vacant O site with 2 N occupying 2 adjacent O sites, near the amorphous HfO2/amorphous InGa3Zn2O8 interface, in the amorphous HfO2, 0.2 Å away from interface 1
functional: HISS
remark: one site in one model; the glass itself may hold the carrier; includes a wider rearrangement of the stack; the defect moves or rebonds away from this site; the same calculation in HSE06 missed its lab check
(+3/+2) charge transition level above the VBM of amorphous InGa3Zn2O8: 3.19 eV

an O vacancy with added S near the interface of amorphous Al2O3 on amorphous InGa3Zn2O8, 0.7 Å into the amorphous Al2O3 from interface 1
functional: TASK
remark: one site in one model; one charge is only metastable; the glass itself may hold the carrier; includes a wider rearrangement of the stack; an unsure charge correction; its depth differs with its charge; the same calculation in HSE06 missed its lab check
(+4/+3) charge transition level above the VBM of amorphous InGa3Zn2O8: 0.08 eV
(+2/+1) charge transition level above the VBM of amorphous InGa3Zn2O8: 2.73 eV